First-principles data

| crystal | space group | case | theory | remark | result |
|---|---|---|---|---|---|
| trigonal Al2MoTi3 | P-3m1 | +1.5% [0001] uniaxial strain | HSE | doubtful: the average over energy may be far from the value at the Fermi level itself, and can even change the other way | density of states within about 0.2 eV of the Fermi energy 0.211 states/eV per atom |
| rhombohedral sodium trichloride | R-3m | -0.5% [1-100] uniaxial strain | GGA-PBEsol | - | computed minimum direct band gap 2.444 eV |